baddeleyite (ZrO2), C at the O position adjacent to an O vacancy defect, charge state 0, at two O sites coordinated by 3 Zr at 2.05–2.16 Å and 4 Zr at 2.15–2.27 Å, respectively
functional: DFT-r2SCAN
Bader charge of one Zr atom 3.2 Å from the defect center: 2.55 e
Bader charge of one Zr atom 3.3 Å from the defect center: 2.59 e
Bader charge of one O atom 3.3 Å from the defect center: -1.35 e
Bader charge of one O atom 3.4 Å from the defect center: -1.31 e
Bader charge of one O atom 4.0 Å from the defect center: -1.36 e
Bader charge of one O atom 4.8 Å from the defect center: -1.30 e